the aqueous conversion of [Sn(C2H3O2)2(OH)2(H2O)2] (octahedral, singlet, ligand bound by 2 carboxyl O) to [Sn(C2H3O2)2(OH)2] (octahedral, singlet, ligand bound by 4 carboxyl O) (balanced by liquid water; ligand, in any protonation state: acetate) was studied in ωB97M-V/SMD//B3LYP-D4 with no outer waters (remark: not checked against measurements), where its standard Gibbs energy change at 25 °C equals -9.9 kJ/mol. the aqueous conversion of [Ga(C7H4O3)(H2O)4]⁺ (octahedral, singlet, ligand bound by 1 carboxyl O and 1 phenolic O) to [Ga(C7H5O3)(OH)(H2O)2]⁺ (trigonal bipyramidal, singlet, ligand bound by 1 carboxyl O and 1 phenolic O, protonated at carboxyl O) (balanced by liquid water; ligand, in any protonation state: salicylate) was studied in ωB97M-V/SMD//B3LYP-D4 with no outer waters (remark: not checked against measurements), where its standard Gibbs energy change at 25 °C equals 15.3 kJ/mol. the aqueous conversion of [In(C3H4N2)3(H2O)3]³⁺ (octahedral, singlet, ligand bound by 3 ring N, protonated at ring N ×3) to [In(C3H4N2)3(H2O)4]³⁺ (pentagonal bipyramidal, singlet, ligand bound by 3 ring N, protonated at ring N ×3) (balanced by liquid water; ligand, in any protonation state: imidazole) was studied in r2SCAN-D4/SMD//B3LYP-D4 with no outer waters (remark: not checked against measurements), where its standard Gibbs energy change at 25 °C equals 17.2 kJ/mol. Within PBE0-D3(BJ)/SMD//B3LYP-D4 with no outer waters, the aqueous conversion of [Y(C2H4NO2)2(H2O)4]⁺ (dodecahedral, singlet, ligand bound by 2 amine N and 2 carboxyl O) to [Y(C2H4NO2)(C2H5NO2)(OH)(H2O)4]⁺ (square antiprismatic, singlet, ligand bound by 1 amine N and 2 carboxyl O, protonated at amine N) (balanced by liquid water; ligand, in any protonation state: glycinate) (remark: not checked against measurements) is found to have a standard Gibbs energy change at 25 °C of 16.2 kJ/mol. Within r2SCAN-D4/SMD//B3LYP-D4 with no outer waters, the aqueous conversion of [Co(C2H7NO)2(H2O)2]³⁺ (octahedral, singlet, ligand bound by 2 alcohol OH and 2 amine N, protonated at coordinated alcohol O ×2) to [Co(C2H7NO)2(H2O)3]³⁺ (octahedral, quintet, ligand bound by 1 alcohol O, 1 alcohol OH and 1 amine N, protonated at amine N and coordinated alcohol O) (balanced by liquid water; ligand, in any protonation state: ethanolamine) (remark: not checked against measurements) is found to have a standard Gibbs energy change at 25 °C of 37.7 kJ/mol. Within PBE0-D3(BJ)/SMD//B3LYP-D4 with no outer waters, the aqueous conversion of [Ce(C2H4NO2)2(OH)(H2O)3] (dodecahedral, doublet, ligand bound by 2 amine N and 2 carboxyl O) to [Ce(C2H4NO2)2(OH)(H2O)3] (pentagonal bipyramidal, doublet, ligand bound by 1 amine N and 2 carboxyl O) (ligand, in any protonation state: glycinate) (remark: not checked against measurements) is found to have a standard Gibbs energy change at 25 °C of -3.1 kJ/mol. the aqueous conversion of [Co(C2O4)(OH)(H2O)3] (octahedral, singlet, ligand bound by 2 carboxyl O) to [Co(C2O4)(OH)(H2O)3] (octahedral, quintet, ligand bound by 2 carboxyl O) (ligand, in any protonation state: oxalate) was studied in ωB97M-V/SMD//B3LYP-D4 with no outer waters (remark: not checked against measurements), where its standard Gibbs energy change at 25 °C equals 30.5 kJ/mol. the aqueous conversion of [WO2(C4H3O5)(OH)]²⁻ (distorted octahedral, singlet, ligand bound by 1 alcohol O and 2 carboxyl O) to [WO2(C4H3O5)(OH)(H2O)]²⁻ (octahedral, singlet, ligand bound by 1 alcohol O and 1 carboxyl O) (balanced by liquid water; ligand, in any protonation state: L-malate) was studied in ωB97M-V/SMD//B3LYP-D4 with no outer waters (remark: not checked against measurements), where its standard Gibbs energy change at 25 °C equals 20.3 kJ/mol. the aqueous conversion of [La(C4H3O6)(H2O)6] (tricapped trigonal prismatic, singlet, ligand bound by 1 alcohol O, 1 alcohol OH and 1 carboxyl O, protonated at coordinated alcohol O) to [La(C4H3O6)(H2O)5] (dodecahedral, singlet, ligand bound by 1 alcohol O, 1 alcohol OH and 1 carboxyl O, protonated at coordinated alcohol O) (balanced by liquid water; ligand, in any protonation state: L-tartrate) was studied in ωB97M-V/SMD//B3LYP-D4 with no outer waters (remark: not checked against measurements), where its standard Gibbs energy change at 25 °C equals -1.1 kJ/mol. Within ωB97M-V/SMD//B3LYP-D4 with 12 explicit outer waters and a learned potential's vibrations, the aqueous conversion of [Ge(C6H4O2)2(OH)(H2O)]⁻ (octahedral, singlet, ligand bound by 4 phenolic O) to [Ge(C6H4O2)2(OH)]⁻ (trigonal bipyramidal, singlet, ligand bound by 4 phenolic O) (balanced by liquid water; ligand, in any protonation state: catecholate) (remark: not checked against measurements; unsure by about 10 kJ/mol) is found to have a standard Gibbs energy change at 25 °C of 5.0 kJ/mol. Within ωB97M-V/SMD//B3LYP-D4 with no outer waters, the aqueous conversion of [Hg(C2H4NO2)(OH)(H2O)] (distorted seesaw, singlet, ligand bound by 1 amine N and 1 carboxyl O) to [Hg(C2H4NO2)(OH)] (T-shaped, singlet, ligand bound by 1 amine N and 1 carboxyl O) (balanced by liquid water; ligand, in any protonation state: glycinate) (remark: not checked against measurements) is found to have a standard Gibbs energy change at 25 °C of -3.1 kJ/mol. Within PBE0-D3(BJ)/SMD//B3LYP-D4 with no outer waters, the aqueous conversion of [Fe(C2H5O7P2)(H2O)4]⁻ (octahedral, quintet, ligand bound by 2 phosphoryl O, protonated at alcohol O and phosphoryl O) to [Fe(C2H5O7P2)(H2O)5]⁻ (octahedral, quintet, ligand bound by 1 phosphoryl O, protonated at alcohol O and phosphoryl O) (balanced by liquid water; ligand, in any protonation state: 1-hydroxyethane-1,1-diphosphonate) (remark: not checked against measurements) is found to have a standard Gibbs energy change at 25 °C of 10.2 kJ/mol. the aqueous conversion of [Sb(C2H3O2)2(OH)(H2O)] (seesaw, singlet, ligand bound by 2 carboxyl O) to [Sb(C2H3O2)2(OH)] (seesaw, singlet, ligand bound by 3 carboxyl O) (balanced by liquid water; ligand, in any protonation state: acetate) was studied in LC-ωPBE-D3(BJ)/SMD//B3LYP-D4 with no outer waters (remark: not checked against measurements), where its standard Gibbs energy change at 25 °C equals -20.4 kJ/mol. Within r2SCAN-D4/SMD//B3LYP-D4 with no outer waters, the aqueous conversion of [Ba(C2H6O7P2)(H2O)7] (tricapped trigonal prismatic, singlet, ligand bound by 2 phosphoryl O, protonated at alcohol O and phosphoryl O ×2) to [Ba(C2H6O7P2)(H2O)6] (capped square antiprismatic, singlet, ligand bound by 1 alcohol OH and 2 phosphoryl O, protonated at coordinated alcohol O and phosphoryl O ×2) (balanced by liquid water; ligand, in any protonation state: 1-hydroxyethane-1,1-diphosphonate) (remark: not checked against measurements) is found to have a standard Gibbs energy change at 25 °C of -1.7 kJ/mol. the aqueous conversion of [Ru(C2H3O2)(OH)3(H2O)2] (octahedral, triplet, ligand bound by 1 carboxyl O) to [Ru(C2H3O2)(OH)3(H2O)2] (octahedral, singlet, ligand bound by 1 carboxyl O) (ligand, in any protonation state: acetate) was studied in PBE0-D3(BJ)/SMD//B3LYP-D4 with no outer waters (remark: not checked against measurements), where its standard Gibbs energy change at 25 °C equals 21.8 kJ/mol. Within r2SCAN-D4/SMD//B3LYP-D4 with no outer waters, the aqueous conversion of [Bi(C2H5O7P2)(H2O)4] (roughly pentagonal bipyramidal, singlet, ligand bound by 1 alcohol O and 2 phosphoryl O, protonated at phosphoryl O ×2) to [Bi(C2H5O7P2)(H2O)3] (square pyramidal, singlet, ligand bound by 2 phosphoryl O, protonated at alcohol O and phosphoryl O) (balanced by liquid water; ligand, in any protonation state: 1-hydroxyethane-1,1-diphosphonate) (remark: not checked against measurements) is found to have a standard Gibbs energy change at 25 °C of 8.5 kJ/mol. the aqueous conversion of [MoO(HPO4)(H2O)4] (distorted octahedral, singlet, ligand bound by 1 phosphoryl O, protonated at phosphoryl O) to [Mo(HPO4)(OH)2(H2O)3] (octahedral, triplet, ligand bound by 1 phosphoryl O, protonated at phosphoryl O) (balanced by liquid water; ligand, in any protonation state: phosphate) was studied in ωB97M-V/SMD//B3LYP-D4 with no outer waters (remark: not checked against measurements), where its standard Gibbs energy change at 25 °C equals 0.1 kJ/mol. Within PBE0-D3(BJ)/SMD//B3LYP-D4 with no outer waters, the aqueous conversion of [B(H3SiO4)2(OH)] (trigonal planar, singlet, ligand bound by 2 O, protonated at O ×6) to [B(H3SiO4)2(OH)(H2O)] (tetrahedral, singlet, ligand bound by 2 O, protonated at O ×6) (balanced by liquid water; ligand, in any protonation state: silicate) (remark: not checked against measurements) is found to have a standard Gibbs energy change at 25 °C of 27.5 kJ/mol. Within LC-ωPBE-D3(BJ)/SMD//B3LYP-D4 with no outer waters, the aqueous conversion of [Pt(C3H3O4)(H2O)3]⁺ (square planar, singlet, ligand bound by 1 carboxyl O, protonated at carboxyl O) to [Pt(C3H3O4)(H2O)2]⁺ (square planar, singlet, ligand bound by 2 carboxyl O, protonated at carboxyl O) (balanced by liquid water; ligand, in any protonation state: malonate) (remark: not checked against measurements) is found to have a standard Gibbs energy change at 25 °C of 0.1 kJ/mol. Within ωB97M-V/SMD//B3LYP-D4 with no outer waters, the aqueous conversion of [Fe(C6H6NO6)(H2O)2] (distorted octahedral, sextet, ligand bound by 1 amine N and 3 carboxyl O) to [Fe(C6H6NO6)(H2O)3] (capped octahedral, sextet, ligand bound by 1 amine N and 3 carboxyl O) (balanced by liquid water; ligand, in any protonation state: nitrilotriacetate) (remark: not checked against measurements) is found to have a standard Gibbs energy change at 25 °C of 8.0 kJ/mol. Within LC-ωPBE-D3(BJ)/SMD//B3LYP-D4 with no outer waters, the aqueous conversion of [Fe(C2H7NO)2(H2O)2]²⁺ (octahedral, quintet, ligand bound by 2 alcohol OH and 2 amine N, protonated at coordinated alcohol O ×2) to [Fe(C2H7NO)2(H2O)3]²⁺ (octahedral, quintet, ligand bound by 1 alcohol OH and 2 amine N, protonated at alcohol O and coordinated alcohol O) (balanced by liquid water; ligand, in any protonation state: ethanolamine) (remark: not checked against measurements) is found to have a standard Gibbs energy change at 25 °C of 22.9 kJ/mol. Within r2SCAN-D4/SMD//B3LYP-D4 with no outer waters, the aqueous conversion of [Fe(C5H7O2)(OH)(H2O)2] (distorted trigonal bipyramidal, quintet, ligand bound by 2 carbonyl O) to [Fe(C5H7O2)(OH)(H2O)] (tetrahedral, quintet, ligand bound by 2 carbonyl O) (balanced by liquid water; ligand, in any protonation state: acetylacetonate) (remark: not checked against measurements) is found to have a standard Gibbs energy change at 25 °C of -2.2 kJ/mol. the aqueous conversion of [Ca(C6H5O2)(H2O)5]⁺ (pentagonal bipyramidal, singlet, ligand bound by 1 phenolic O and 1 phenolic OH, protonated at coordinated phenolic O) to [Ca(C6H5O2)(H2O)4]⁺ (octahedral, singlet, ligand bound by 1 phenolic O and 1 phenolic OH, protonated at coordinated phenolic O) (balanced by liquid water; ligand, in any protonation state: catecholate) was studied in r2SCAN-D4/SMD//B3LYP-D4 with no outer waters (remark: not checked against measurements), where its standard Gibbs energy change at 25 °C equals 9.7 kJ/mol. Within LC-ωPBE-D3(BJ)/SMD//B3LYP-D4 with no outer waters, the aqueous conversion of [CuF3(H2O)3] (octahedral, triplet) to [CuF3(H2O)2] (square pyramidal, singlet) (balanced by liquid water) (remark: not checked against measurements) is found to have a standard Gibbs energy change at 25 °C of 8.3 kJ/mol. Within ωB97M-V/SMD//B3LYP-D4 with 12 explicit outer waters and a learned potential's vibrations, the aqueous conversion of [Hf(C4H3O5)(OH)(H2O)3] (capped octahedral, singlet, ligand bound by 1 alcohol O and 2 carboxyl O) to [Hf(C4H4O5)(OH)2(H2O)3] (dodecahedral, singlet, ligand bound by 1 alcohol OH and 2 carboxyl O, protonated at coordinated alcohol O) (balanced by liquid water; ligand, in any protonation state: L-malate) (remark: not checked against measurements; unsure by about 10 kJ/mol) is found to have a standard Gibbs energy change at 25 °C of 23.0 kJ/mol. the aqueous conversion of [Sc(SO4)(OH)(H2O)5] (pentagonal bipyramidal, singlet, ligand bound by 1 sulfuryl O) to [Sc(SO4)(OH)(H2O)3] (octahedral, singlet, ligand bound by 2 sulfuryl O) (balanced by liquid water; ligand, in any protonation state: sulfate) was studied in LC-ωPBE-D3(BJ)/SMD//B3LYP-D4 with no outer waters (remark: not checked against measurements), where its standard Gibbs energy change at 25 °C equals -18.7 kJ/mol. Within ωB97M-V/SMD//B3LYP-D4 with no outer waters, the aqueous conversion of [Ca(C2O4)(OH)(H2O)6]⁻ (distorted dodecahedral, singlet, ligand bound by 1 carboxyl O) to [Ca(C2O4)(OH)(H2O)4]⁻ (capped trigonal prismatic, singlet, ligand bound by 2 carboxyl O) (balanced by liquid water; ligand, in any protonation state: oxalate) (remark: not checked against measurements) is found to have a standard Gibbs energy change at 25 °C of -23.4 kJ/mol. Within LC-ωPBE-D3(BJ)/SMD//B3LYP-D4 with no outer waters, the aqueous conversion of [Cd(C2H3O2)2(H2O)3] (distorted octahedral, singlet, ligand bound by 3 carboxyl O) to [Cd(C2H3O2)2(H2O)2] (octahedral, singlet, ligand bound by 4 carboxyl O) (balanced by liquid water; ligand, in any protonation state: acetate) (remark: not checked against measurements) is found to have a standard Gibbs energy change at 25 °C of -7.2 kJ/mol. Within LC-ωPBE-D3(BJ)/SMD//B3LYP-D4 with no outer waters, the aqueous conversion of [WO2(H3SiO4)2(OH)]⁻ (distorted trigonal bipyramidal, singlet, ligand bound by 2 O, protonated at O ×6) to [WO2(H3SiO4)2(OH)(H2O)]⁻ (octahedral, singlet, ligand bound by 2 O, protonated at O ×6) (balanced by liquid water; ligand, in any protonation state: silicate) (remark: not checked against measurements) is found to have a standard Gibbs energy change at 25 °C of 15.2 kJ/mol. Within ωB97M-V/SMD//B3LYP-D4 with 12 explicit outer waters and a learned potential's vibrations, the aqueous conversion of [Hg(C3H2O4)(OH)(H2O)2]⁻ (seesaw, singlet, ligand bound by 1 carboxyl O) to [Hg(C3H3O4)(OH)2]⁻ (T-shaped, singlet, ligand bound by 1 carboxyl O, protonated at carboxyl O) (balanced by liquid water; ligand, in any protonation state: malonate) (remark: not checked against measurements; unsure by about 10 kJ/mol; a structure keeps a stray imaginary mode) is found to have a standard Gibbs energy change at 25 °C of 7.0 kJ/mol. the aqueous conversion of [Sc(C4H3O6)(H2O)4] (distorted capped trigonal prismatic, singlet, ligand bound by 1 alcohol O and 2 carboxyl O, protonated at alcohol O) to [Sc(C4H4O6)(OH)(H2O)3] (octahedral, singlet, ligand bound by 2 carboxyl O, protonated at alcohol O ×2) (balanced by liquid water; ligand, in any protonation state: L-tartrate) was studied in PBE0-D3(BJ)/SMD//B3LYP-D4 with no outer waters (remark: not checked against measurements), where its standard Gibbs energy change at 25 °C equals 13.5 kJ/mol. Within r2SCAN-D4/SMD//B3LYP-D4 with no outer waters, the aqueous conversion of [Zn(C5H7NO4)(H2O)3] (trigonal bipyramidal, singlet, ligand bound by 1 amine N and 1 carboxyl O) to [Zn(C5H7NO4)(H2O)2] (trigonal bipyramidal, singlet, ligand bound by 1 amine N and 2 carboxyl O) (balanced by liquid water; ligand, in any protonation state: L-glutamate) (remark: not checked against measurements) is found to have a standard Gibbs energy change at 25 °C of -8.9 kJ/mol.